Calculated properties

Ti_1 on Nb(100); r2SCAN+rVV10 (remark: this method missed its lab check on barriers; the program warned about an electronic state; functionals disagree on its spin); hopping diffusion barrier in the easiest direction 0.533 eV
a single Pb adatom on monolayer MoSe2; r2SCAN+rVV10 (remark: this method missed its lab check on barriers); hopping diffusion barrier in the easiest direction 0.164 eV
lone Mn adatom on 1.5% biaxially compressed Ir(111); DFT (PBEsol) (remark: not checked against measurements); hopping diffusion barrier in the easiest direction 0.191 eV
a single Na adatom on monolayer 1T-PtS2; r2SCAN+rVV10 (remark: this method missed its lab check on barriers; may depend on the cell and k-mesh); hopping diffusion barrier in the easiest direction 0.102 eV
single Si atom adsorbed on monolayer WS2; r2SCAN+rVV10 (remark: this method missed its lab check on barriers; a lower route may have been missed; assumes that the spin changes freely along the path); hopping diffusion barrier in the easiest direction 0.397 eV
a single Sn adatom on TiN(111), with a full layer of O in the places of the next N; RPBE (remark: the same calculation in r2SCAN+rVV10 missed its lab check on barriers; an idealized termination); hopping diffusion barrier in the easiest direction 0.265 eV
a single Co adatom on Al(111) with Ag in a quarter of its top layer; r2SCAN+rVV10 (remark: not checked against measurements; a lower site may have been missed; the adatom is metastable, as it's lower once it enters or rearranges the surface; functionals disagree on its spin; the added element's arrangement is assumed); hopping diffusion barrier in the easiest direction 0.359 eV; barrier for exchange with a surface atom 0.642 eV
S_1 on Au(111); RPBE (remark: the same calculation in r2SCAN+rVV10 missed its lab check on barriers); hopping diffusion barrier in the easiest direction 0.451 eV
a single Ge adatom on bare NiAl(110); rev-vdW-DF2 (remark: the same calculation in r2SCAN+rVV10 missed its lab check on barriers); hopping diffusion barrier in the easiest direction 0.340 eV; hopping diffusion barrier in the second easiest direction 0.545 eV
a single Zn adatom on bare α-Al2O3(0001); r2SCAN+rVV10 (remark: this method missed its lab check on barriers); hopping diffusion barrier in the easiest direction 0.091 eV
a single Sb adatom on bare MgO(100); r2SCAN+rVV10 (remark: this method missed its lab check on barriers; the search for paths was incomplete; assumes that the spin changes freely along the path); hopping diffusion barrier in the easiest direction 0.370 eV
a single Ag adatom on Rh(110); DFT (PBEsol) (remark: the same calculation in r2SCAN+rVV10 missed its lab check on barriers); hopping diffusion barrier in the easiest direction 0.481 eV; hopping diffusion barrier in the second easiest direction 1.065 eV; barrier for exchange with a surface atom 1.129 eV